[r²SCAN+rVV10] α-cristobalite SiO2(101) surface with 4.9 single silanol groups per nm², band of the symmetric Si-C stretch of CH3 bonded to Si (mixed with the Si-N stretch of N bonded to two C and Si; one mode per cell) at the reacting site after the step O-H* + SiMe2(NMe2)2 → O-SiMe2(NMe2)* + HNMe2, cell area 1.6 nm² (remark: the product may have lower forms; less sure, as it couples to atoms that were held): share of the named motion in the band = 35 %